{"compound": "Cd3HgSeTe3", "space_group": "No. 156", "system": "Sb_Te center (next to 4 Cd), 1 in 12", "method": "HSE06", "theoretical widest gap near the Fermi level [eV]": 0.511, "theoretical gap between filled and empty levels [eV]": 0.000}